Simulation summary

With r2SCAN+rVV10, we obtain for a freestanding Hf0.5Zr0.5O2 membrane with (100) faces and 6 cation layers, derived from the antipolar orthorhombic Pbca polymorph (hkl relative to a 10.0 Å × 5.2 Å × 5.1 Å cell, alternating Hf and Zr cation planes, unpassivated) (remark: not checked against measurements) a mean bond length of O bound to 2 cations (at the surface) of 1.98 Å, a mean Bader charge of O bound to 2 cations (at the surface) of -1.23 e, a mean bond length of O bound to 4 cations (at the surface) of 2.22 Å and a mean Bader charge of O bound to 4 cations (at the surface) of -1.37 e.